With PBEsol ΔSCF on r2SCAN+rVV10 geometries, we obtain for a C atom (in C4H12HfO4; bonded to 3 H and O; one of 4 alike) of reacted Hf(OMe)4 (turned into C4H12Cl2HfO4 (with Cl2 from the slab, on Si)) on Si(100)-(2×1) with the dangling bond of every dimer atom saturated by one Cl (surface coverage 0.85 nm⁻²) (remark: not checked against measurements; other products may be lower) an Eb(C 1s) − Eb(1s of C bonded to 3 H and O in gaseous Hf(OMe)4) of -0.27 eV.